At the vdW-DF2 level, ScAuO2 (R-3m) shows a Debye temperature from elastic wave velocities of 326.8 K.

At the GGA-PBEsol level, ZrAl2Ga (I4/mmm) shows a Debye temperature from elastic wave velocities of 511.3 K.

At the PET-OMAD-S (machine-learned potential) level, GaAl4As5 (I-4m2) shows a Debye temperature from elastic wave velocities of 352.5 K.

According to GGA-PBEsol, NbTaMo4 (Cmmm) has a Debye temperature from elastic wave velocities of 412.2 K.

According to GGA-PBEsol, Ti2Mo2N3 (C2/m) has a Debye temperature from elastic wave velocities of 634.5 K.

According to LDA, MgHfGa2 (P4/mmm) has a Debye temperature from elastic wave velocities of 358.1 K.

According to GGA-PBEsol, RuIrGe2 (Pmc21) has a Debye temperature from elastic wave velocities of 371.2 K.

According to GGA-PBEsol, AgBiOSe (P4/nmm) has a Debye temperature from elastic wave velocities of 252.3 K.

According to GGA-PBEsol, Y2La2ON3 (Pm) has a Debye temperature from elastic wave velocities of 482.5 K.

At the GGA-PBEsol level, Hf2TiSiC4 (P3m1) shows a Debye temperature from elastic wave velocities of 352.0 K.

According to SevenNet-0 (machine-learned potential), Ga4PNSb2 (Pmm2) (remark: doubtful: it relaxed to a cell whose proportions differ from the given one's by over 8%) has a Debye temperature from elastic wave velocities of 169.6 K.

At the GGA-PBEsol level, Ta3MoAsP3 (Amm2) shows a Debye temperature from elastic wave velocities of 459.6 K.

According to GGA-PBEsol, ZrPbO4 (I4_1md) has a Debye temperature from elastic wave velocities of 419.7 K.

According to GGA-PBEsol, TiSiC2 (P-4m2) has a Debye temperature from elastic wave velocities of 592.5 K.

According to GGA-PBEsol, TiRh5 (Cmmm) has a Debye temperature from elastic wave velocities of 501.4 K.

According to PET-MAD-S 1.6 (machine-learned potential), In5GaAs6 (C222) has a Debye temperature from elastic wave velocities of 244.1 K.

At the HSE level, Ti2N2O (Cmc2_1) shows a Debye temperature from elastic wave velocities of 448.9 K.

At the GGA-PBEsol level, AuAlS2 (P4_2/m) shows a Debye temperature from elastic wave velocities of 146.1 K.

According to r²SCAN, RbVTe3 (C222_1) has a Debye temperature from elastic wave velocities of 135.5 K.

At the GGA-PBEsol level, YSnN2 (R-3m) shows a Debye temperature from elastic wave velocities of 432.4 K.

According to LDA, InGa3Sb4 (I-42m) has a Debye temperature from elastic wave velocities of 244.8 K.

According to PET-OMAD-S (machine-learned potential), GeSi7 (Pmm2) has a Debye temperature from elastic wave velocities of 512.2 K.

According to GGA-PBEsol, BaSr3CaO5 (Cm) has a Debye temperature from elastic wave velocities of 414.3 K.

At the MACE-MPA-0 (machine-learned potential) level, Ti5SnIn2O2 (I4/mmm) shows a Debye temperature from elastic wave velocities of 313.7 K.